r2SCAN molecular dynamics predicts that one impact of a neutral 25 eV H atom on p(2×2)-reconstructed Si(100) (initially bare, buckled dimers) after an uptake of 13.5 F atoms nm⁻² (incident along the normal, on a line that passes 0.72 Å from F 1.0 Å above the top and 1.81 Å from Si 0.2 Å below the top, slab at 0 K) (remark: the slab is thin for this impact; one trajectory, not a mean) has a residual kinetic energy of the retained atoms when the run ends at 107 fs of 1.24 eV, a potential-energy increase ΔEp in the final frame, at 107 fs of 1.28 eV and a final energy loss to the surrounding solid through damping after 107 fs of 1.44 eV. r2SCAN+rVV10//rev-vdW-DF2 gives the reaction CCCHCHO* + O* → CCCHCO* + OH* on Rh(100) (remark: not checked against measurements) a reaction energy with each species adsorbed separately of 0.00 eV.